Computed values

- AgAlCdHgTe4 (I-4): MS2 (remark: doubtful: it includes the strain energy of another functional's geometry) energy relative to the composition-weighted average of AgHg2AlTe4 and AgCd2AlTe4 in their I-42m forms 0.689 meV atom⁻¹